{"compound": "bixbyite indium sesquioxide", "system": "N(O)–F(O) complex, charge +1, spin 1/2, about C1 symmetry, nucleus: In with 1 N at 2.11 Å, 4 O at 2.16 to 2.19 Å and 1 F at 2.28 Å, 2.11 Å from the atom with the most spin", "method": "HSE06", "CQ(¹¹⁵In) [MHz]": -250, "EFG asymmetry parameter η": 0.45, "Voronoi spin population of the atom [electrons]": -0.007, "s-orbital spin population in the atom's PAW sphere [electrons]": -0.009, "p-projected spin magnetization within the atom's PAW sphere [electrons]": -0.007, "d-orbital spin population in the atom's PAW sphere [electrons]": 0.002}